According to r2SCAN, Na5CuO2S (P4/mmm) has a CBM effective mass of 0.66 m₀.

According to r2SCAN, Ti2NiPd9 (P4/mmm) has an avg. Bader vol. (Ti) of 9.5 Å^3, an avg. Bader vol. (Ni) of 11.7 Å^3 and an avg. Bader vol. (Pd) of 16.1 Å^3.